r²SCAN predicts that Hf$_{3}$P$_{2}$ (space group Pnma, #62) (r²SCAN geometry, b < c < a setting) has a (ρ₀λ)_a, constant mean free path of 28.4 ×10⁻¹⁶ Ω m², a b-axis ρ₀λ figure of merit in the constant-mean-free-path approximation of 32.1 ×10⁻¹⁶ Ω m², a c-axis ρ₀λ figure of merit in the constant-mean-free-path approximation of 26.5 ×10⁻¹⁶ Ω m² and a resistivity-mean free path product ρλ in the constant-λ approximation (from the orientationally averaged conductivity) of 28.8 ×10⁻¹⁶ Ω m².